Computed values

| formula | space group | functional | film extinction coefficient at 365 nm | refractive index n of the film at 365 nm |
|---|---|---|---|---|
| rock-salt AsZr | - | r²SCAN, with independent particles | 1.86 | 2.69 |
| hexagonal Se2Ti | P-6m2 | r²SCAN+rVV10, with independent particles | 1.76 | 3.97 |
| tetragonal Cu4KS3 | P4/mmm | r²SCAN, with independent particles | 0.48 | 2.79 |
| monoclinic AsCu2O7V | Cm | r²SCAN+U with the gap of HSE06, with independent particles | 0.00 | 2.25 |
| rhombohedral PaRu3Sc3 | R-3 | r²SCAN, with independent particles | 3.12 | 2.90 |
| ilmenite-type KO3Sb | - | r²SCAN with the gap of HSE06, with independent particles | 0.00 | 1.80 |
| monoclinic C4HfSc5 | C2/m | r²SCAN, with independent particles | 1.69 | 2.36 |
| orthorhombic BiGaO3 | Pcca | r²SCAN with the gap of HSE06, with independent particles | 0.00 | 2.38 |